Mg3HgS4 [Pmn21] by r²SCAN => elastic shear modulus 19 GPa, elastic modulus 52 GPa
Ni2TiO4 [Cmmm] by r²SCAN => highest magnetic moment on any atom 1.58 μ_B, magnetization 0.00 T, magnetic energy difference ΔE = E_other − E_FM (lowest-energy other order) -151 meV per magnetic atom